Simulation summary

[rev-vdW-DF2] transition state for diffusion of N into the ferromagnetic Co(0001) surface, 2.1 N atoms/nm², between its most stable site up to 2.15 Å deep and that 2.15 to 4.3 Å deep: largest displacement of a host atom = 0.28 Å, strain energy of the host lattice = 1.32 eV
[rev-vdW-DF2] the transition state for diffusion of H into the Al-terminated Al3Ta(110) surface, 1.4 H atoms/nm², between its most stable site on the surface and that up to 2.15 Å deep: largest displacement of a host atom = 0.33 Å, strain energy of the host lattice = 0.38 eV
[rev-vdW-DF2] TS for inward diffusion of C at Rh(100), 1.7 C atoms/nm², between its most stable site on the surface and that up to 2.15 Å deep: largest displacement of a host atom = 0.95 Å, strain energy of the host lattice = 1.49 eV
[rev-vdW-DF2] transition state for H penetration into the Si-terminated Mo3Si(110) surface, 1.5 H atoms/nm², between its most stable site up to 2.15 Å deep and that 2.15 to 4.3 Å deep: largest displacement of a host atom = 0.22 Å, strain energy of the host lattice = 0.32 eV
[rev-vdW-DF2] transition state for diffusion of C into the stepped Ir(211) surface, 1.4 C atoms/nm², between its most stable site on the surface and that up to 2.15 Å deep: largest displacement of a host atom = 0.95 Å, strain energy of the host lattice = 1.82 eV
[rev-vdW-DF2] the transition state for diffusion of H into the Si-terminated MnP-type RhSi(011) surface, axes b < a < c, 1.3 H atoms/nm², between its most stable site on the surface and that up to 2.15 Å deep: largest displacement of a host atom = 0.19 Å, strain energy of the host lattice = 0.15 eV
[rev-vdW-DF2] transition state for diffusion of N into the Si-terminated C54-TiSi2(111) surface, axes a < b < c, the most weakly bound atom of an adsorbed layer of 4.4 N atoms/nm² (3 per cell), with the others left on the surface, between its most stable site on the surface and that up to 2.15 Å deep (remark: the clean surface is partly reconstructed): largest displacement of a host atom (in the cell, from all its N atoms together) = 0.62 Å, strain energy of the host lattice (in the cell, from all its N atoms together) = 1.47 eV
[rev-vdW-DF2] transition state for N penetration into the Si-terminated TaSi2(10-12) surface, 1.0 N atoms/nm², between its most stable site on the surface and that up to 2.15 Å deep: largest displacement of a host atom = 0.92 Å, strain energy of the host lattice = 1.06 eV
[rev-vdW-DF2] subsurface F (interstitial) at stepped Mo(321), 1.8 F atoms/nm², most stable site up to 2.15 Å deep (remark: a host atom moved far off its site): largest displacement of a host atom = 1.26 Å, strain energy of the host lattice = 2.54 eV
[rev-vdW-DF2] Si-terminated tetragonal WSi2(112) with subsurface interstitial O, the most weakly bound atom of an adsorbed layer of 4.8 O atoms/nm² (4 per cell), with the others left on the surface, most stable site 2.15 to 4.3 Å deep: largest displacement of a host atom (in the cell, from all its O atoms together) = 0.48 Å, strain energy of the host lattice (in the cell, from all its O atoms together) = 2.59 eV
[rev-vdW-DF2] Al/Co-terminated CoAl(110) with O at the transition state for inward diffusion, the most weakly bound atom of an adsorbed layer of 10.3 O atoms/nm² (7 per cell), with the others left on the surface, between its most stable site up to 2.15 Å deep and that 2.15 to 4.3 Å deep: largest displacement of a host atom (in the cell, from all its O atoms together) = 1.07 Å, strain energy of the host lattice (in the cell, from all its O atoms together) = 4.01 eV
[rev-vdW-DF2] TS for inward diffusion of H at Cu(111), the most weakly bound atom of an adsorbed layer of 9.9 H atoms/nm² (5 per cell), with the others left on the surface, between its most stable site up to 2.15 Å deep and that 2.15 to 4.3 Å deep: largest displacement of a host atom (in the cell, from all its H atoms together) = 0.17 Å, strain energy of the host lattice (in the cell, from all its H atoms together) = 0.38 eV
[rev-vdW-DF2] transition state for N penetration into the Si-terminated IrSi(011) surface, axes b < a < c, 1.3 N atoms/nm², between its most stable site on the surface and that up to 2.15 Å deep (remark: a whole plane shifted sideways, so it may depend on the slab's size): largest displacement of a host atom = 0.69 Å, strain energy of the host lattice = 1.27 eV
[rev-vdW-DF2] the transition state for diffusion of O into the Al-terminated Al3Ti(110) surface, 1.4 O atoms/nm², between its most stable site on the surface and that up to 2.15 Å deep: largest displacement of a host atom = 0.50 Å, strain energy of the host lattice = 0.63 eV
[rev-vdW-DF2] atomic O on the stepped Ru(10-15) surface, 1.0 O atoms/nm², most stable site: largest displacement of a host atom = 0.09 Å, strain energy of the host lattice = 0.15 eV
[rev-vdW-DF2] Si-terminated tetragonal MoSi2(112) with subsurface interstitial O, 1.2 O atoms/nm², most stable site up to 2.15 Å deep: largest displacement of a host atom = 1.18 Å, strain energy of the host lattice = 1.99 eV